Computed values

We ran B3LYP-D4/C-PCM with no outer waters on [Cu(C10H12N2O8)(OH)]³⁻(aq) (distorted octahedral, doublet, ligand bound by 2 amine N and 3 carboxyl O; ligand, in any protonation state: ethylenediaminetetraacetate) and found that its min. Cu–O bond length (ligand carboxyl O) is 2.038 Å, its longest Cu–O(carboxyl) bond length is 2.411 Å, its minimum Cu–N_amine distance is 2.100 Å, its longest Cu–N bond to the ligand's amino group is 2.427 Å and its Cu–O(hydroxide) bond distance is 1.934 Å.